Simulation summary

crystal	system	functional	remark	log10 of the frequency factor for reaction of the adsorbed molecule in s⁻¹ at 250 °C	lg(k/s⁻¹) for the reaction starting from the adsorbed state, 250 °C
a-SiO2 (4.1 OH/nm²)	reaction [CH3O3S]* + Hf(NMe2)4 → NMe2* + [CH3O3S]Hf(NMe2)3 (Hf(NMe2)4 = tetrakis(dimethylamido)hafnium) at a full inhibitor layer of methanesulfonic acid (bound by MeSO3H + OH* → CH3SO3* + H2O; 3.4 per nm²), less one molecule per cell,, cell footprint 1.45 nm², gas pressure set to 10 Pa	transition-state theory on r²SCAN+rVV10	not checked against measurements; a higher saddle may lie on the way; an unconfirmed saddle; one patch of a glass that a learned potential made; the slab has a lower form; with estimated vibrations	14.2	11.8
clean Ru(0001)	reaction [C4H9S]* + Ti(NMe2)4 → NMe2* + [C4H9S]Ti(NMe2)3 (Ti(NMe2)4 = tetrakis(dimethylamido)titanium) at a full inhibitor layer of butanethiol (bound by BuSH → C4H9S* + ½ H2; 5.7 per nm²), cell footprint 1.57 nm², gas pressure set to 10 Pa	transition-state theory on r²SCAN+rVV10	not checked against measurements; a structure isn't fully relaxed; a surface atom is drawn up, over an unknown barrier; an inhibitor lifts off the surface, over an unknown barrier; from a constrained structure, not a true saddle; with estimated vibrations	8.1	-57.2
bare (100) face of TiN	reaction Ru(chd)(CO)3 → Ru(chd)(CO)2* + CO* (Ru(chd)(CO)3 = tricarbonyl(1,3-cyclohexadiene)ruthenium) at a full inhibitor layer of butanal (bound by butanal → C4H7O* + ½ H2; 5.6 per nm²), less one molecule per cell,, cell footprint 1.78 nm², gas pressure set to 10 Pa	transition-state theory on r²SCAN+rVV10	not checked against measurements; its electronic state is in doubt; with estimated vibrations	11.3	-5.0
clean W(110)	reaction Mo(NtBu)2(NMe2)2 → Mo(NtBu)(NMe2)2* + NtBu* (Mo(NtBu)2(NMe2)2 = bis(tert-butylimido)bis(dimethylamido)molybdenum) at a full inhibitor layer of butylphosphonic acid (bound by BuPO3H2 → PC4H10O3* + ½ H2; 5.4 per nm²), cell footprint 1.48 nm², gas pressure set to 10 Pa	transition-state theory on r²SCAN+rVV10	not checked against measurements; a structure isn't fully relaxed; a surface atom is drawn up, over an unknown barrier; from a constrained structure, not a true saddle; its electronic state is in doubt; the inhibitors move aside, over an unknown barrier; the top may be a constrained point on the way into the layer; with estimated vibrations	9.3	-97.2